r²SCAN+rVV10 gives Ti2SbS6 (space group C2/m) a D_calc of 3.57 g/cm3, an E_hull (compound itself excluded from the hull) of 46 meV/atom, an atomisation energy per atom of 4.51 eV per atom and a D(E_F) of 0.23 per eV per atom.

HSE06 gives PdSm2O4 (space group #64) (remark: 4f moments left out) a net spin moment of 0.0 μB per atom.

r²SCAN+U gives the (31-1) surface of Sn2MnSr2O8 (space group #12) a surface energy σ of 0.9 J/m2.

r²SCAN predicts that Ni2SiP (space group #61) has a bulk modulus B of 174 GPa.

r²SCAN+rVV10 gives ordered MgSe0.5S0.5 (space group #115) an elongation of the equilibrium crystal shape of 1, a degree of flatness of the equilibrium particle shape of 1.01, a largest {hkl} Wulff area fraction of 67 %, a mean surface energy of the equilibrium morphology of 0.689 J/m2, a ΔE_f (5 nm particle) of -1.400 eV per atom and a sphericity of the Wulff shape of 0.90.

PBEsol predicts that YZrN2 (space group R-3m) has a ΔH_f of -1.9 eV per atom.

r²SCAN gives InSiS3 (space group P-31m) a volume of 23 Å³/atom.

r²SCAN+U predicts that PbNi2F6 (space group P-31m) has a D_calc of 5.72 g/cm3 and an E_hull (compound itself excluded from the hull) of 16 meV/atom.

band alignment (HSE06, as a correction to r²SCAN+rVV10) gives the (11-20) surface of Al4ZnAs4Se (space group #160) a lowest carrier injection barrier from CdTe calculated with the HSE06 hybrid functional of -0.02 eV, a HSE06 valence band offset (hole barrier) from CdTe at the most stable surface of -0.02 eV and a HSE06 conduction band offset relative to CdTe for the most stable surface of 0.57 eV.

r²SCAN gives the (010) surface of IrGd (space group #63) (remark: on (010), with the saddle 0.81 eV below the gas) a DFT-r2SCAN reaction barrier for H2O dissociation starting from the free molecule and clean surface of 0.00 eV.

HSE06 predicts that ordered Mg0.5Hg0.5Se0.5S0.5 (space group #160) has a calculated min. direct gap of 1.24 eV and a calculated SOC-corrected band gap of 1.12 eV.

r²SCAN+rVV10 predicts that Ti3MnS8 (space group #166) has a largest local moment of 2.92 Bohr magnetons, a magnetization of 0.00 T, a Fermi-level spin polarization magnitude of 0.00 % and a magnetic energy difference ΔE = E_other − E_FM (lowest-energy other order) of -14 meV per magnetic atom.